Simulation summary

[SevenNet-l3i5 (machine-learned potential)] Ga₂AlAsSb₂ (space group P3m1), +1.5% (0001) biaxial strain: energy relative to the unstrained cell = 2.944 meV/atom, mean in-plane stress, positive in tension = 1.103 GPa
[optB88-vdW] cotunnite-type BaH₂, +1.2% uniaxial strain parallel to [100]: energy relative to the unstrained cell = 0.352 meV/atom, uniaxial stress, positive in tension = 0.512 GPa
[PET-OMAD-S (machine-learned potential)] Ti2SiGe (space group Pmmm), -1% biaxial strain in the (001) plane: energy relative to the unstrained cell = 2.306 meV/atom, mean in-plane stress, positive in tension = -2.457 GPa
[rigid-ion Morse (force field)] BaSrTi₂O₆ (space group P4/mmm), -1.5% (110) biaxial strain, out-of-plane dimension fixed: energy relative to the unstrained cell = 7.378 meV/atom, mean in-plane stress, positive in tension = -6.562 GPa
[SevenNet-0+D3(BJ) (machine-learned potential)] YSi2NbO8 (space group I-4), +1.5% biaxial strain in the (100) plane: energy relative to the unstrained cell = 3.965 meV/atom, mean in-plane stress, positive in tension = 4.065 GPa
[GGA-PBE] Ba₃ZrTi₂O₉ (space group Pmm2), [010]–[100] shear strain: +2.25% (remark: doubtful: the cell may not be fully relaxed): energy relative to the unstrained cell = 2.246 meV/atom, shear stress = 2.279 GPa
[MEAM (force field)] CoPd (space group R-3m), -1.5% uniaxial strain parallel to [0001]: energy relative to the unstrained cell = 2.964 meV/atom, uniaxial stress, positive in tension = -4.742 GPa
[CHGNet 0.3.0 (machine-learned potential)] Nb₃N₅ (space group Cmcm), +1.2% uniaxial strain parallel to [100]: energy relative to the unstrained cell = 0.958 meV/atom, uniaxial stress, positive in tension = 1.875 GPa
[PBE+D3(BJ)] GaAlAsSb (space group R3m), -1% (0001) biaxial strain: energy relative to the unstrained cell = 2.109 meV/atom, mean in-plane stress, positive in tension = -1.313 GPa
[GGA-PBEsol] ordered InP₀.₂₅As₀.₇₅ (space group R3m), +1.5% (0001) biaxial strain: energy relative to the unstrained cell = 4.389 meV/atom, mean in-plane stress, positive in tension = 1.690 GPa
[PET-OMAD-S (machine-learned potential)] InLiO (space group P4/mmm), +4.5% (110) biaxial strain, out-of-plane dimension fixed: energy relative to the unstrained cell = 31.77 meV/atom, mean in-plane stress, positive in tension = 7.342 GPa
[PET-OMat-S (machine-learned potential)] Co₂OTe (space group P3m1), uniaxially strained by +3.6% along [11-20], zero transverse strain (remark: doubtful: it relaxed to a cell whose proportions differ from the given one's by over 8%): energy relative to the unstrained cell = 5.724 meV/atom, uniaxial stress, positive in tension = 2.637 GPa
[PET-MAD-S 1.6 (machine-learned potential)] CsSnBr₂I (space group Amm2), -2% uniaxial strain parallel to [001]: energy relative to the unstrained cell = 1.275 meV/atom, uniaxial stress, positive in tension = -0.490 GPa
[CHGNet 0.3.0 (machine-learned potential)] Fe₂Mo (space group P6₃/mmc), +1% uniaxial strain parallel to [11-20]: energy relative to the unstrained cell = 0.443 meV/atom, uniaxial stress, positive in tension = 1.152 GPa
[rigid-ion Morse (force field)] tetragonal BaTiO₃ (space group P4mm), -1% (110) biaxial strain (remark: doubtful): energy relative to the unstrained cell = 2.842 meV/atom, mean in-plane stress, positive in tension = -3.602 GPa
[MACE-MPA-0 (machine-learned potential)] HfSTe, two-dimensional (2D) nanosheet, +0.5% equibiaxial in-plane strain: energy relative to the unstrained cell = 0.402 meV/atom, mean in-plane stress, positive in tension = 0.301 N/m